orthorhombic potassium phosphide (K3P11) (space group Pbcn, orthorhombic)
functional: r²SCAN+rVV10
second-order elastic constant C44: 5.7 GPa
second-order elastic constant C55: 6.4 GPa
second-order elastic constant C66: 6.1 GPa

trigonal Bi2Ge2S5 (space group P-3m1, trigonal)
functional: r²SCAN+rVV10
in-plane electron effective mass m*_ab: 0.18 m_0
electron effective mass m_e* along the c direction: 8.6 m_0